Computed values

r2SCAN+rVV10 with the gap of HSE06, with independent particles predicts that IrTe₃ in P2₁/c (gap: HSE06, wavelength: 365, period: 100, width: 30, height: 150) has a n_film(365 nm) of 3.66 and an imaginary refractive index k of the film at 365 nm of 2.74.